Calculated properties

Within r2SCAN+rVV10, Bi3Se2S2Cl (space group C2/m) is found to have a shortest Bi–S distance of 2.77 Å, a shortest Bi–Se distance of 2.81 Å and a shortest Bi–Cl distance of 3.27 Å.

YMn2Ga2C (space group P4/mmm) was studied in DFT-r2SCAN, where its ε_2^inter(0.5 eV) equals 43, its ε_2^inter(0.75 eV) equals 30, its ε_2^inter(1 eV) equals 29, its ε_2^inter(1.25 eV) equals 24, its ε_2^inter(1.5 eV) equals 23 and its ε_2^inter(2 eV) equals 23.